Simulation summary

compound	symmetry	theory	remark	result
ZnCs₂I₃Cl	Immm, No. 71	HLE17	doubtful	directionally averaged hole effective mass (harmonic mean) 5.234 m0
BiAl₂SbO₈	Cmmm, No. 65	GGA-PBEsol	-	directionally averaged hole effective mass (harmonic mean) 1.299 m0; G_VRH 107.0 GPa; isotropic Young's modulus in the Voigt–Reuss–Hill (VRH) scheme 272.1 GPa; Poisson's ratio ν_H in the Hill approximation 0.272; polycrystalline P-wave velocity 7.196 km s⁻¹
Ca₂SrO₃	Immm, No. 71	LMBJ	-	directionally averaged hole effective mass (harmonic mean) 1.624 m0
Ba₂AlNbO₆ (barium aluminum niobate)	P4/mmm, No. 123	SCAN+rVV10	-	directionally averaged hole effective mass (harmonic mean) 1.435 m0
HfSr₂Se₄	Pbam, No. 55	r²SCAN	-	directionally averaged hole effective mass (harmonic mean) 0.501 m0
CdSnSSe	P-6m2	r2SCAN+rVV10	doubtful: the gap is so narrow that the bands may be inverted	directionally averaged hole effective mass (harmonic mean) 0.281 m0
YIn₃Sb₂Te₆	Cm, No. 8	r²SCAN	-	directionally averaged hole effective mass (harmonic mean) 0.707 m0; G_VRH 11.65 GPa; isotropic Young's modulus in the Voigt–Reuss–Hill (VRH) scheme 29.18 GPa; highest Γ-point phonon frequency of the simulation cell 164.4 cm^-1; E_mix (ref. InYTe₂ and InSbTe₂, both R3m) 5.465 meV/atom; Poisson's ratio ν_H in the Hill approximation 0.252
Zn₃Mg₃S₂Se₂Te₂	P1, No. 1	r²SCAN	doubtful	directionally averaged hole effective mass (harmonic mean) 0.600 m0
Cs3KAu2P2	Pm	GGA-PBEsol	-	directionally averaged hole effective mass (harmonic mean) 1.378 m0; G_VRH 7.03 GPa; isotropic Young's modulus in the Voigt–Reuss–Hill (VRH) scheme 18.88 GPa; Poisson's ratio ν_H in the Hill approximation 0.343; polycrystalline P-wave velocity 2.255 km s⁻¹; transverse elastic wave velocity in the polycrystal 1.102 km s⁻¹
Ag₂BeGeSe₄	I4̄, No. 82	SCAN+rVV10	-	directionally averaged hole effective mass (harmonic mean) 0.305 m0
CdCaSe₂	R3̄m, No. 166	WC	-	directionally averaged hole effective mass (harmonic mean) 0.428 m0
Sc2AlF9	P-3m1	GGA-PBEsol	doubtful	directionally averaged hole effective mass (harmonic mean) 3.131 m0